First-principles data

crystal, space group, case, theory, remark, result
La10Se19, P42/n, "La vacancy, site 8g at 0.05 0.15 0.9, in the growth that favours it most", r²SCAN+rVV10 with HSE06 band edges, -, defect formation energy with EF halfway between the VBM and CBM 1.75 eV
NaCl-type LaTe, -, -, r²SCAN+rVV10, -, closest La–Te contact distance 3.23 angstrom
TaTe2, Pnma, -, r²SCAN+rVV10, -, calculated Eg (monolayer) 0.00 eV
alpha-quartz O2Si, P3221, Sn(Si)-C(Si) associate, PBE0, -, (+/0) level relative to the valence band maximum 1.22 eV
CrO6Y2 (20-1) surface, C2/c, "terminated by 2 O over O, from the bulk band edges", DFT-HSE06, -, electron affinity χ 4.7 eV
CuHg2InS4, Pmn21, "F on S's site, site 2a at 0 0.16 0.65, in the growth that favours it most", r²SCAN with HSE06 band edges, -, defect formation energy with EF halfway between the VBM and CBM 0.60 eV
Gd5O12Y3 (011) surface, I212121, "terminated by GdO3 over GdY, GdO3 and GdO2 and, on the other side, terminated by GdO2 over Y2O2", DFT-r2SCAN, -, averaged surface energy E_surf 1.26 J/m2; ESS − EV (filled surface states) 0.33 eV; depth of empty surface states below the conduction band minimum 0.65 eV; directionally averaged mean tensile surface stress f 0.2 N/m
L21 Fe2SiTi, -, "point defect V(Fe), in the growth limit that most favours this defect", r²SCAN with HSE06 band edges, further charges may be stable, defect formation energy with EF halfway between the VBM and CBM 0.23 eV
FS2SbSr, P-1, "point defect N(S), lattice site 2i, frac. coords [0.16, 0.38, 0.38]", r²SCAN+rVV10 with HSE06 band edges, -, (+/0) level relative to the valence band maximum 1.15 eV; (+/0) level's depth below the conduction band minimum 0.91 eV; (0/−) level relative to the valence band maximum 1.16 eV; (0/−) level's depth below the conduction band minimum 0.90 eV
CsErCdTe3 (cesium erbium cadmium telluride), Cmcm, iron-for-erbium substitution, r²SCAN+rVV10 with HSE06 band edges, -, "ZPL (e⁻ capture at q = 0) 1.54 eV; relaxation energy E_rel (electron capture, initial charge 0) 0.24 eV; average vibrational quantum for electron capture by a centre of charge 0 13 meV; Huang–Rhys factor (lower bound) for electron capture in the 0 charge state 18.1; classical barrier for nonradiative electron capture in the 0 charge state 1.71 eV; PL peak position for radiative electron capture by the 0 charge state 1.29 eV"
Mo3S8W (0001) surface, P-6m2, "terminated by S over Mo, S, S and W, from the bulk band edges", DFT-HSE06, -, ionisation energy 5.6 eV
Sr2CaBN3, P4/mmm, -, r²SCAN with HSE06 band edges, -, p-type doping limit above the VBM 0.65 eV; n-type pinning energy below the conduction band minimum -0.26 eV